pristine (001) facet of C54-type TiSi2, surface Si atom (bonded to 2 Si and 4 Ti, and to Si of the adsorbate; 0.1 Å above the adsorbate-free surface's top heavy atom) beside reacted SiMe2Cl2 (split into C2H6ClSi (on Si and Ti) and Cl (on Ti)), θ = 0.64 nm⁻²; r2SCAN on r2SCAN+rVV10 geometries (remark: the thin slab distorts; the surface is metastable, as it has a lower form; other products may be lower); ground-state q_Bader(Si) -0.29 e; final-state partial charge on Si from Bader analysis, including the charge of the core hole -1.24 e